Simulation summary

Sc2Se3 (C2/m) by PET-OMat-S (machine-learned potential) => Debye temperature from elastic constants 300.9 K
trigonal silver fulminate (AgCNO) by HSE => theoretical lowest direct band-gap energy E_dir 4.306 eV
GePb5Sn2 (Cmm2), +2% isotropic strain within the (001) plane by GGA-PBEsol => N(E) within ~0.2 eV of EF 0.234 states/eV per atom, ΔE vs. the undeformed cell 3.073 meV per atom, ⟨σ∥⟩ (tension positive) 0.665 GPa
GeLiOsTa (F-43m) by PET-OMat-S+D3(BJ) (machine-learned potential) (remark: without LO-TO splitting) => ω_max(Γ) 431 1/cm